{"compound": "MoWS₂Te₂", "space_group": "#156", "system": "Sc(W), substituted fraction x = 1/4", "method": "MACE-MPA-0 (machine-learned potential)", "remark": "doubtful: it includes the strain energy of another functional's geometry", "substitution energy E_sub [eV]": -1.66}
{"compound": "Si4Ge3Sn", "space_group": "P3m1", "system": "Sb substituting for Si (next to 4 Si), 1 in 16", "method": "SCAN", "remark": "doubtful: it includes the strain energy of another functional's geometry", "substitution energy E_sub [eV]": 0.79}
{"compound": "BiSbSTe₂", "space_group": "#160", "system": "Br(S), substituted fraction x = 1/7", "method": "MACE-MPA-0+D3(BJ) (machine-learned potential)", "substitution energy E_sub [eV]": -0.09}
{"compound": "calcite-type SrCO₃", "system": "Cd(Sr), substituted fraction x = 1/8", "method": "DFT (LDA)", "remark": "doubtful: it includes the strain energy of another functional's geometry", "substitution energy E_sub [eV]": 4.93}
{"compound": "ZrWSeTe₃", "space_group": "#156", "system": "Nb(Zr), substituted fraction x = 1/4", "method": "optB88-vdW", "remark": "doubtful: it includes the strain energy of another functional's geometry", "substitution energy E_sub [eV]": 1.27}
{"compound": "ZrTiO4", "space_group": "Pmc21", "system": "P substituting for O (next to 1 Ti and 2 Zr), 1 in 16", "method": "DFT-r2SCAN", "substitution energy E_sub [eV]": 6.44}
{"compound": "β-SbO2", "space_group": "C2/c", "system": "Se substituting for Sb (4-fold site), 1 in 12", "method": "DFT-PBEsol", "substitution energy E_sub [eV]": 3.67}
{"compound": "GaAlW₂B₂", "space_group": "#5", "system": "Ge(Al), substituted fraction x = 1/5", "method": "DFT-r2SCAN", "substitution energy E_sub [eV]": 1.36}